RbHgGeF6 in P-1 / HSE06 / formation energy: -2.4 eV/atom
SbAsO$_3$ in #4 / HSE06 / calculated bandgap energy: 4.3 eV
Bi$_2$Na$_4$Te in #123 / optB86b-vdW / magnetic moment per atom: 0.0 μ_B/atom
Sn$_2$Li in #141 / r2SCAN / magnetic moment per atom: 0.0 μ_B/atom
Mg$_2$CaAs$_2$ in #164 / r2SCAN+rVV10 / crystallographic density D$_x$: 3.43 g cm⁻³ / formation energy with respect to competing phases: -112 meV per atom / cohesive energy: 3.53 eV/atom; vs lab value: density 3.4 g/cm³ (Al2CaSi2 type, X-ray density)
IrScSb in #62 / r2SCAN, for the best-conducting or the mean polarisation / lowest plasmon energy (best-conducting or mean polarization): 18.53 eV
LuSF in #62 / HSE06 / calculated bandgap energy: 3.8 eV
CsPb2Nb3O10 in P4/mmm / r2SCAN (remark: or more) / maximum directional electron effective mass: 50 m₀ / highest hole effective mass in any crystal direction: 50 m₀